DFT results

Task: estimate the PBEsol+D3(BJ) result for orthorhombic ordered Mg0.5Zn0.5Cl2 (Cmmm).
Answer: me* 0.37 mₑ

Task: estimate the rev-vdW-DF2 result for SiBr4 (P21/c) (+1.5% biaxial strain in the (100) plane, other dimensions held).
Answer: me* 0.62 mₑ

Q: What does PBEsol give for trigonal Mg6SSe3Te2 (P3m1)?
A: The me* is 0.21 mₑ.

Q: What does LDA give for trigonal ordered Ga0.5Al0.5Sb (P3m1)?
A: The me* is 0.11 mₑ.

Task: estimate the PBEsol result for monoclinic O10SbTa3 (Pm) (uniaxial strain ε = +0.8% along [100]) (remark: doubtful).
Answer: me* 1.27 mₑ

Q: What does PBE give for tetragonal MnO2 (P42nm) (-3% (001) biaxial strain) (remark: doubtful)?
A: The me* is 1.18 mₑ.

Task: estimate the optB88-vdW result for trigonal AlInN4Sc2 (P3m1).
Answer: me* 0.30 mₑ

Task: estimate the PBEsol result for monoclinic ordered Sc0.8In0.2N (C2/m).
Answer: me* 0.41 mₑ

Task: estimate the PBE+rVV10L result for rhombohedral Li2O6WZr (R3) (remark: doubtful).
Answer: me* 1.62 mₑ

Q: What does r2SCAN give for trigonal Ge6Si5Zr (P3m1) (remark: doubtful: the gap is so narrow that the bands may be inverted)?
A: The me* is 1.10 mₑ.

Q: What does r2SCAN give for an ultrathin sheet of MoSe3TeW (uniaxially strained in-plane by +0.75%, normal to a shortest lattice vector)?
A: The me* is 0.47 mₑ.

Q: What does LDA give for orthorhombic perovskite BaO3Pb (-1.5% uniaxial deformation along [100], cell otherwise fixed)?
A: The me* is 0.49 mₑ.

Q: What does r2SCAN give for monoclinic ordered Ga0.2Al0.8As (Cm) (-3% uniaxial deformation along [001], cell otherwise fixed) (remark: doubtful)?
A: The me* is 0.32 mₑ.

Q: What does LDA give for monoclinic CaCl4Mg (C2/m) (C2/m atomic arrangement with 50% mixed pairs)?
A: The me* is 0.66 mₑ.

Task: estimate the SCAN result for an ultrathin sheet of ordered W0.5Mo0.5Se2 (both in-plane lattice constants changed by +2%).
Answer: me* 0.37 mₑ

Task: estimate the r²SCAN+D3(BJ) result for Ca2TiSiO6 (Fm-3m) (+3% biaxial strain in the (001) plane).
Answer: me* 1.17 mₑ

Task: estimate the PBE+D3(BJ) result for WMoS4 (P-6m2) (+1% uniaxial strain along [11-20]) (remark: doubtful).
Answer: me* 0.57 mₑ

Task: estimate the LDA (VWN) result for orthorhombic BN (Fmm2) (uniaxial strain ε = -2.4% along [100]).
Answer: me* 0.46 mₑ

Task: estimate the r2SCAN result for orthorhombic BrCa2Cl5Cs2 (Cmmm).
Answer: me* 0.70 mₑ

Task: estimate the PBEsol result for rhombohedral AgBiSeTe (R3m) (-2.4% (11-20) biaxial strain) (remark: doubtful: the k-points may have missed a band edge, or a crossing of bands).
Answer: me* 0.33 mₑ

Q: What does PBEsol give for YSc4In2N7 (R3m) (-3% biaxial strain in the (11-20) plane, other dimensions held) (remark: doubtful)?
A: The me* is 0.46 mₑ.

Task: estimate the PBE result for rhombohedral AgLaO2 (R-3m) (cell parameters taken from KLaO2).
Answer: me* 0.37 mₑ

Task: estimate the LAK result for orthorhombic GaN6Y5 (Amm2).
Answer: me* 0.35 mₑ

Q: What does PBE give for beta-Li3O4P (Pmn21)?
A: The me* is 0.61 mₑ.